{"formula": "MnV5Cr2", "sg": "I4/mmm", "xc": "SevenNet-l3i5 (machine-learned potential)", "volume [Å³/atom]": 12.4}
{"formula": "Ca5In", "sg": "C2/m", "xc": "DFT (PBEsol)", "ΔHf [eV per atom]": -0.16}
{"formula": "Cu3ZnAl2", "sg": "Imma", "xc": "r2SCAN meta-GGA", "volume [Å³/atom]": 12.7}
{"formula": "ordered Si0.5Ge0.5", "sg": "P-6m2", "xc": "TASK", "hole effective mass (harmonic mean over directions) [mₑ]": 0.199}
{"formula": "Ge3Sn8C", "sg": "P3m1", "xc": "HSE06 hybrid DFT", "near-Fermi-level density of states (DOS, window half-width ≈ 0.4 eV) [states/eV per atom]": 0.094}
{"formula": "Co3Zn2Pb", "sg": "P-3m1", "xc": "PET-OMat-S (machine-learned potential)", "Hill shear modulus [GPa]": 51.83, "E_Hill [GPa]": 138.8, "elastic stiffness coefficient c11 [GPa]": 236.8, "elastic stiffness coefficient c12 [GPa]": 106.1, "elastic stiffness coefficient c13 [GPa]": 97.43, "elastic stiffness coefficient c33 [GPa]": 220.4}
{"formula": "Au3Cu2", "sg": "P-3m1", "xc": "PBEsol+D3(BJ)", "near-Fermi-level density of states (DOS, window half-width ≈ 0.2 eV) [states/eV per atom]": 0.319}
{"formula": "LuF3", "sg": "P6_3/m", "xc": "DFT (PBEsol)", "elastic stiffness coefficient c33 [GPa]": 186.4, "elastic stiffness coefficient c44 [GPa]": 56.55, "ν_VRH": 0.283, "vL (polycrystal) [km/s]": 4.228, "polycrystalline transverse sound velocity [km/s]": 2.328, "θD from elastic constants [K]": 332.4}
{"formula": "PN2F5", "sg": "Immm", "xc": "PET-MAD-S 1.6+D3(BJ) (machine-learned potential)", "frequency of the lowest Γ-point optical mode (negative values denote imaginary frequencies) [cm-1]": -382.2}
{"formula": "In2AlAs3", "sg": "Imm2", "xc": "DFT (PBEsol)", "volume [Å³/atom]": 26.3}
{"formula": "Nb5W4Co", "sg": "P4/mmm", "xc": "SevenNet-l3i5 (machine-learned potential)", "remark": "not the ground state", "compression modulus [GPa]": 229}
{"formula": "gittinsite (CaZrSi2O7)", "xc": "evGW0@PBEsol", "theoretical direct gap Eg,dir [eV]": 7.749}
{"formula": "filled skutterudite CaRu4Sb12", "xc": "PET-OMat-S (machine-learned potential)", "volume [Å³/atom]": 24.4}
{"formula": "Cu2SiSe3", "sg": "Cc", "xc": "HSE06 hybrid DFT", "theoretical direct gap Eg,dir [eV]": 1.433, "median of the optical transition energies [eV]": 4.899}
{"formula": "TaMnPd6", "sg": "P4/mmm", "xc": "HSE06 hybrid DFT", "remark": "doubtful: it includes the strain energy of another functional's geometry", "ΔHf [eV per atom]": -0.64}
{"formula": "Y2Ni3TlGe4", "sg": "P-4m2", "xc": "HSE06 hybrid DFT", "volume [Å³/atom]": 17.3}
{"formula": "CsRbLi2Te2", "sg": "P4mm", "xc": "MACE-MPA-0 (machine-learned potential)", "elastic stiffness coefficient c44 [GPa]": 8.27, "ν_VRH": 0.224, "vL (polycrystal) [km/s]": 2.807, "polycrystalline transverse sound velocity [km/s]": 1.674, "θD from elastic constants [K]": 169.1}
{"formula": "HgCN2", "sg": "R-3m", "xc": "GLLB-SC", "remark": "doubtful", "hole effective mass (harmonic mean over directions) [mₑ]": 0.968}
{"formula": "PdNi2In", "sg": "I-4m2", "xc": "rMS-RPBEl", "ΔHf [eV per atom]": -0.15}
{"formula": "BaPbRhGe2", "sg": "I4mm", "xc": "DFT (PBEsol)", "elastic stiffness coefficient c33 [GPa]": 126.7, "elastic stiffness coefficient c44 [GPa]": 32.01, "ν_VRH": 0.296, "vL (polycrystal) [km/s]": 3.878, "polycrystalline transverse sound velocity [km/s]": 2.088, "θD from elastic constants [K]": 243.6}
{"formula": "BaNiSn3", "sg": "I4mm", "xc": "DFT (PBEsol)", "ΔHf [eV per atom]": -0.55}
{"formula": "PbZrO3", "sg": "R-3", "xc": "r2SCAN meta-GGA", "elastic stiffness coefficient c33 [GPa]": 14.62, "elastic stiffness coefficient c44 [GPa]": 16.27, "ν_VRH": 0.242, "vL (polycrystal) [km/s]": 3.238, "polycrystalline transverse sound velocity [km/s]": 1.888, "θD from elastic constants [K]": 241.4}
{"formula": "Cu7Au2", "sg": "P-31m", "xc": "DFT-LDA", "volume [Å³/atom]": 12.4}
{"formula": "Ti3Pt2NiSi3", "sg": "P3m1", "xc": "HSE06 hybrid DFT", "theoretical direct gap Eg,dir [eV]": 1.806, "hole effective mass (harmonic mean over directions) [mₑ]": 0.842}